Computed values

formula  case  theory  remark  effective energy barrier including the desorption step (largest climb from any state to any later state) [eV]
beta-Si₃N₄ (0001) surface, 6.0 NH₂/nm² + 6.0 NH/nm²  reaction N-H* + HfCl4 → N-HfCl3* + HCl (first ligand exchange), 1.50 nm² cell  HSE06-D3(BJ)//r2SCAN+rVV10  r2SCAN+rVV10 missed its lab check on barriers; a higher saddle may lie on the way; a lower path may exist; the path ends above the lowest product, and the step's own rise may be far lower  1.12